{"compound": "a-HfO2 (6.7 OH/nm²)", "system": "reaction HfCl4 → HfCl3* + Cl* at a full inhibitor layer of bis(dimethylamino)dimethylsilane (bound by SiMe2(NMe2)2 + H* → SiC4H12N* + C2H7N; 1.7 per nm²), less one molecule per cell,, 1.19 nm² surface unit cell, gas-phase pressure of 10 Pa", "method": "transition-state theory on rev-vdW-DF2//r²SCAN+rVV10", "remark": "not checked against measurements; one patch of a glass that a learned potential made; with estimated vibrations", "log10 of the rate constant of the reaction from the adsorbed state in s⁻¹ (250 °C)": 8.0}
{"compound": "a-Si3N4 with an areal density of 4.3 per nm² for NH2 and 4.3 per nm² for NH", "system": "reaction [CH3O3S]* + MoO2Cl2 → Cl* + [CH3O3S]MoO2Cl at a full inhibitor layer of methanesulfonic acid (bound by MeSO3H + NH2* → CH3SO3* + NH3; 3.4 per nm²), 1.16 nm² surface unit cell, gas-phase pressure of 10 Pa", "method": "transition-state theory on optB88-vdW//r²SCAN+rVV10", "remark": "not checked against measurements; from a constrained structure, not a true saddle; its edge-sharing tetrahedra may be unusually reactive; one patch of a glass that a learned potential made; the slab has a lower form; with estimated vibrations", "log10 of the rate constant of the reaction from the adsorbed state in s⁻¹ (400 °C)": -5.2}
{"compound": "amorphous Al2O3 with 7.2 OH per nm²", "system": "reaction O-[C3H9Si]* + AlMe3 → O-AlMe2* + [C3H9Si]Me (AlMe3 = trimethylaluminium) at a full inhibitor layer of (dimethylamino)trimethylsilane (bound by SiMe3(NMe2) + H* → SiC3H9* + C2H7N; 2.7 per nm²), 1.11 nm² cell, gas at 10 Pa", "method": "transition-state theory on rev-vdW-DF2//r²SCAN+rVV10", "remark": "not checked against measurements; one patch of a glass that a learned potential made; the slab has a lower form; with estimated vibrations", "log10 of the rate constant of the reaction from the adsorbed state in s⁻¹ (250 °C)": -0.3}
{"compound": "methylated a-SiO2 representing SiOCH, with surface densities of 2.8 nm⁻² for Si-CH3 and 1.4 nm⁻² for OH", "system": "reaction RuCpEt(CO)2 → Ru(C5H5)Et(CO)* + CO (RuCpEt(CO)2 = dicarbonyl(cyclopentadienyl)(ethyl)ruthenium) at a full inhibitor layer of bis(dimethylamino)dimethylsilane (bound by SiMe2(NMe2)2 + H* → SiC4H12N* + C2H7N; 0.7 per nm²), 1.45 nm² surface unit cell, gas-phase pressure of 10 Pa", "method": "transition-state theory on optB88-vdW//r²SCAN+rVV10", "remark": "not checked against measurements; from a constrained structure, not a true saddle; one patch of a glass that a learned potential made; the slab may have a lower form; with estimated vibrations", "log10 of the rate constant of the reaction from the adsorbed state in s⁻¹ (250 °C)": -14.3}